Calculations on a substitutional Ca dopant in diamond (C) with DFT-r2SCAN yield a Bader charge of the Ca atom in charge state +2 of 1.17 e, a Bader charge of the Ca atom in charge state +1 of 1.11 e, a Bader charge of the Ca atom in charge state -1 of 1.08 e and a Bader charge of the Ca atom in charge state -2 of 1.06 e.
With r²SCAN+rVV10, we obtain for a top Ca atom (originally bonded to 7 F) carrying 1 CH3 (the surface has 1 F fewer) on (111) surface of CaF2 (1.52 nm^2 surface supercell) a Ca Bader charge of 1.68 e, a total net charge on the ligands (Bader) of -0.78 e, a Ca atom outward displacement of 0.00 Å, a length of the shortest bond between Ca and a surface atom of 2.34 Å and a no. of Ca-surface bonds left of 6.
With DFT-r2SCAN, we obtain for a substitutional Ca impurity at the Si site in zinc-blende SiC a Bader charge of the Ca atom in charge state +1 of 1.37 e, a Bader charge of the Ca atom in charge state 0 of 1.34 e, a Bader charge of the Ca atom in charge state -1 of 1.32 e and a Bader charge of the Ca atom in charge state -2 of 1.32 e.
Calculations on a substitutional Ca impurity at the Mo site in 2H-MoS2 (P6_3/mmc) with r²SCAN+rVV10 (remark: this charge state isn't settled) yield a Bader charge of the Ca atom in charge state -1 of 1.31 e and a Bader charge of the Ca atom in charge state -2 of 1.29 e.
Calculations on a neutral Ca atom on Ga's site in GaN(10-10) surface without adsorbates (periodic surface cell, 1.32 nm²) with r²SCAN+rVV10 (remark: includes a rearrangement of the surface) yield a Bader charge of the Ca atom (in the top atomic layer) of 1.54 e.
Calculations on a top Ca atom (originally bonded to 5 O) carrying 2 Me2amd (the surface has 2 H on its O atoms; Me2amd = N,N'-dimethylacetamidinate) on bare CaO(100) (1.37 nm² cell) with r²SCAN+rVV10 (remark: a state may be metastable) yield a Ca Bader charge of 1.57 e, a total net charge on the ligands (Bader) of -1.64 e, a Ca atom outward displacement of 0.52 Å, a length of the shortest bond between Ca and a surface atom of 2.29 Å and a no. of Ca-surface bonds left of 5.
Calculations on a substitutional Ca impurity at the Ge site in GeSi3 (P-4m2) (alloy with an ordered atomic arrangement) with DFT-r2SCAN (remark: this charge state isn't settled; may be far off, from a poor partition) yield a Bader charge of the Ca atom in charge state +1 of 1.38 e, a Bader charge of the Ca atom in charge state -1 of 1.36 e and a Bader charge of the Ca atom in charge state -2 of 1.35 e.
Calculations on Ca on W's site in 2H-WS2 (P63/mmc) with r²SCAN+rVV10 yield a Bader charge of the Ca atom in charge state 0 of 1.31 e and a Bader charge of the Ca atom in charge state -1 of 1.30 e.